| crystal | symmetry | functional | result | experiment |
|---|---|---|---|---|
| orthorhombic Ta2Ru3Rh3 | Pmmm, No. 47 | r2SCAN | magnetisation μ0M 0.025 T; spin polarization ratio at the Fermi level -3 % | - |
| monoclinic Cs2NpB2O7 | C2/c, No. 15 | r²SCAN+U | magnetisation μ0M 0.056 T | - |
| tetragonal ZnNiMnO4 | P4122, No. 91 | r²SCAN+U | magnetisation μ0M 0.16 T | ZnNiMnO4 (spinel, Fd-3m): saturation moment per atom = 0.124 μB (4.2 K) |
| orthorhombic NaNpO2(OH)2 | P212121, No. 19 | r²SCAN+U | magnetisation μ0M 0.26 T | - |
| monoclinic FeSbTe | P2/m, No. 10 | r2SCAN | magnetisation μ0M 0.033 T; spin polarization ratio at the Fermi level 34 % | - |
| tetragonal CeFeSiN | P4/nmm, No. 129 | r2SCAN | magnetisation μ0M 0.57 T; spin polarization ratio at the Fermi level 85 % | - |
| Ba6Ca3Mg | P21/m | r2SCAN | magnetisation μ0M 0.006 T; spin polarization ratio at the Fermi level -10 % | - |
| tetragonal NaYbCu2F8 | I422, No. 97 | r2SCAN | magnetisation μ0M 0.081 T | - |